Calculated properties

r2SCAN+rVV10 gives Ta5WCo6 (space group Immm) (on the lattice of Ta5WMo6) a net magnetic moment of 0.99 μB per atom. EAM (force field) gives PdNi7 (space group P-6m2) (remark: without LO-TO splitting) a highest zone-center phonon frequency of 295 cm⁻¹. r2SCAN+SOC predicts that WC2 (space group R-3m) has a density of states within about 0.2 eV of the Fermi level of 0.275 states/eV per atom and a mean Fermi velocity of 8.861 10⁵ m/s. r²SCAN predicts that Ta2TiGe (space group Cmcm) has a density of 12.08 g/cm³, a mean distance to the nearest neighbour of 2.736 Å, a lattice constant a of 6.031 Å, a lattice constant b of 9.444 Å, a lattice constant c of 4.655 Å and a mean distance from the Ta site to its 12 nearest neighbours of 2.881 Å. HSE gives Cu1 Ga1 Hf1 (space group P-62m) a volume of 16.1 Å³ per atom. GGA-PBEsol predicts that Li1 Mn2 Rh3 (space group P4/mmm) has a volume of 12.6 Å³ per atom. vdW-DF3-opt1 predicts that Rb2YBiS4 (space group P2/m) has a calculated band gap of 2.03 eV. r2SCAN+SOC predicts that Cu1 Fe1 Pd2 (space group I4/mmm) (spins parallel) has a net magnetic moment of 0.96 μB per atom. r²SCAN gives Cd1 Se1 Te1 Zn1 (space group P4/nmm) a density of states within about 0.2 eV of the Fermi level of 0.285 states/eV per atom. GLLB-SC gives β-acetonitrile (methyl cyanide) (at 6 GPa) a hole mass (harmonic mean over directions) of 1.259 m_e. GGA-PBEsol gives CsHgGaF6 (space group P312) (+4.5% shear strain between [11-20] and [1-100]) an energy relative to the unstrained cell of 0.893 meV/atom and a shear stress of 0.380 GPa. r²SCAN gives AgNiS2 (space group P63/mmc) (+0.75% biaxial strain in the (0001) plane) a volume of 17.7 Å³ per atom. r2SCAN+D3(BJ) gives C12H12N2Te2 (space group P-1) (at 1.5 GPa) (remark: doubtful: the cell isn't fully relaxed) a mean electron effective mass of 0.98 electron masses. DFT-LDA gives As1 Ba2 O6 Ta1 (space group Fm-3m) a transverse speed of sound in a polycrystal of 3.298 km/s and an elastic Debye temperature of 457.2 K. DFT-LDA gives VCr7 (space group I4/mmm) (at 4 GPa) a calculated band gap of 0.00 eV. GGA-PBEsol gives LaLi3Al2 (space group P6/mmm) a lowest optical phonon at the zone centre (negative if imaginary) of 80.53 cm⁻¹. optB88-vdW predicts that CaBAsO5 (space group P3121) (on the lattice of CaBPO5) has a calculated band gap of 3.34 eV. PET-OMat-S (machine-learned potential) predicts that C2 In1 Mg1 Sc4 (space group P-6m2) has a bulk modulus of 64 GPa. PET-MAD-S 1.6 (machine-learned potential) gives Br1 Cl6 K1 (space group C2/m) (+1.5% shear strain between [100] and [010]) an energy relative to the unstrained cell of 0.078 meV/atom and a shear stress of 0.048 GPa. DD-r2SCANH predicts that C7H6ClN3O4S2 (space group P1) (+1.5% biaxial strain in the (001) plane) has a calculated smallest direct gap of 6.285 eV. HSE predicts that Ba3 O7 Ti2 (space group Imm2) has a calculated smallest direct gap of 3.690 eV. r2SCAN+D3(BJ) gives C22H12S2 (space group P21) a hole mass (harmonic mean over directions) of 1.684 m_e. HSE gives GdMoO4 (space group I41/amd) (remark: doubtful) a calculated band gap of 1.36 eV. GGA-PBEsol predicts that Mg1 Sc3 Se1 (space group Cmmm) has a volume of 24.2 Å³ per atom. CHGNet 0.3.0 (machine-learned potential) gives F6 Mo1 Pb1 (space group P312) (+3% uniaxial strain along [0001], other dimensions held) an energy relative to the unstrained cell of 2.260 meV/atom and a uniaxial stress, positive in tension of 1.185 GPa. PET-OMat-S (machine-learned potential) gives Cu2 Ni2 Sn3 (space group Amm2) a bulk modulus of 84 GPa. PET-MAD-S 1.6 (machine-learned potential) predicts that Cu1 Po1 (space group F-43m) has a shear modulus (Hill average) of 10.49 GPa, a Young's modulus (Hill average) of 29.74 GPa, an elastic constant C11 of 69.69 GPa, an elastic constant C12 of 55.98 GPa, an elastic constant C44 of 13.95 GPa and a Poisson's ratio (Hill average) of 0.418. PET-OMAD-S (machine-learned potential) gives Pd8 Pt1 (space group I4/mmm) a formation energy of -0.01 eV per atom. MACE-MPA-0 (machine-learned potential) gives La2 Pd4 Pt3 (space group Fmmm) a formation energy of -0.80 eV per atom. r²SCAN predicts that NiSiP2 (space group Ima2) has a formation energy of -0.28 eV per atom. r²SCAN predicts that Al5 Mo1 Ni1 Ti1 (space group Pmm2) has a density of states within about 0.2 eV of the Fermi level of 0.540 states/eV per atom. GGA-PBEsol predicts that C2 Lu1 Pt1 (space group P4/nmm) (on the lattice of LuNiC2) has a density of states within about 0.2 eV of the Fermi level of 0.198 states/eV per atom.